According to PBE, Hf3Ti2MoN6 [P-62m] (remark: doubtful: it includes the strain energy of another functional's geometry) has an enthalpy of mixing ΔH_mix from the P-6m2 end members HfTiN2 and HfMoN2 of -42.68 meV per atom.

According to MACE-MPA-0 (machine-learned potential), a (001)-oriented surface of dicalcium cuprate [Immm] (18.1 Å slab) has a γ_surf of 0.73 J/m^2.

At the r2SCAN level, a (111)-oriented surface of rhodium metal (10.9 Å slab) shows a mean nearest-neighbor separation of 2.661 Å, a distance between the top and bottom atomic planes of the slab of 8.697 Å and a minimum distance between any two atoms of 2.654 Å.

At the MACE-MPA-0 (machine-learned potential) level, Hf2Al3NbC6 [C2] shows a formation energy per atom of -0.17 eV/atom.

According to rev-vdW-DF2, a sheet of RuPd4AlI2 [I4/mmm] (2 layers) has a work function Φ of 4.74 eV.

At the r2SCAN level, a neutral vacant Ta site (Va_{Ta}) in TiTaAlC [P-3m1] (simulation box of 32 atoms) shows a D(E) averaged from about 0.4 eV below to about 0.4 eV above EF of 0.346 states/eV per atom.

According to LDA, a (110)-oriented surface of RuNiAl2 [P4/mmm] (8.5 Å slab) has a D(E) averaged from about 0.2 eV below to about 0.2 eV above EF of 0.547 states/eV per atom.

At the optB88-vdW level, a (010)-oriented surface of Pb4SnS3Te2 [I4mm] (12.5 Å slab) shows an electron affinity of 3.48 eV.